Zr5CN4 (space group R-3m, rhombohedral) by DFT-r2SCAN → shear modulus μ 174 GPa, E-modulus 425 GPa